Task: estimate the r2SCAN + Kubo-Greenwood on PBEsol geometries result for randomly distributed Pt_Ru substitutional defects in elemental ruthenium (P6$_{3}$/mmc) (defect-to-lattice-site ratio 3.1:100, frozen ions, orientationally averaged).
Answer: residual (zero-temperature) resistivity 3.3 μΩ·cm and specific residual resistivity of the defects ρ$_{0}$/c 1.1 μΩ cm per % of sites

Q: What does PBEsol + Kubo-Greenwood give for O atoms dispersed at random in the lattice interstices of dicobalt silicide (Pnma) (concentration of 12.0 per 100 lattice sites, magnetic moments initialized parallel, no lattice vibrations, isotropic average, spin-up and spin-down channels conducting in parallel) (remark: not checked against measurements; may be somewhat high, as the method gives the perfect crystal a resistivity too; spin mixing could raise it; the host has few or slow carriers, so it may be off severalfold; any ferromagnetism of this host is weak, and may not be real)?
A: The residual (zero-temperature) resistivity is 198 μΩ·cm and the specific residual resistivity of the defects ρ$_{0}$/c is 17 μΩ cm per % of sites.

Q: What does LDA + Kubo-Greenwood on PBEsol geometries give for randomly distributed Pd_Ni substitutional defects in nickel monoaluminide (Pm$\bar{3}$m) (6.1 defects per 100 lattice sites, i.e. 12% of the Ni sublattice, static lattice, directionally averaged) (remark: may be somewhat high, as the method gives the perfect crystal a resistivity too)?
A: The residual (zero-temperature) resistivity is 1.7 μΩ·cm and the specific residual resistivity of the defects ρ$_{0}$/c is 0.28 μΩ cm per % of sites.

Task: estimate the PBEsol + Kubo-Greenwood result for antisite disorder in CoSi2 (Fm-3m) (long-range order parameter 0.74, where 1 is ordered and 0 random, begun with parallel moments, atoms at rest, averaged over directions, two spin channels in parallel) (remark: not checked against measurements; spin mixing could raise it; not fully relaxed).
Answer: residual (zero-temperature) resistivity 154 μΩ·cm